## second intermediate in the aqueous cleavage of the Ti-O bond of Ti(OH)3-OSi(OH)3 (a cluster model of a silicate of Ti) by H3PO4, 3 further explicit waters, etchant at 1 mol/L, a path on which the metal first binds the new group; at this point: with the bond whole and a new group other than water on the metal
B3LYP-D4/C-PCM results
Ti–O distance to the leaving group: 1.814 angstrom

## transition state for hydrolytic cleavage of the Ti-O bond of the Ti(OH)3-OTi(OH)3 cluster of TiO2 under acid attack by H3O⁺ in water, 1 further explicit water, etchant at 1 mol/L, hydrolysis; at this point: Ti-O breaks
B3LYP-D4/C-PCM results
Ti–O distance to the leaving group: 2.884 angstrom
unsigned wavenumber of the imaginary mode: 89 cm-1

## first transition state in the aqueous cleavage of the Ti-O bond of Ti(OH)3-OSi(OH)3 (a cluster model of a silicate of Ti) by HF, 3 further explicit waters, etchant at 1 mol/L, a path on which the metal first binds the new group; at this point: Ti-F forms
B3LYP-D4/C-PCM results
Ti–O distance to the leaving group: 1.883 angstrom
unsigned wavenumber of the imaginary mode: 157 cm-1
forming Ti–F bond distance: 2.408 angstrom
angle between the incoming and leaving groups at the reaction center: 86 °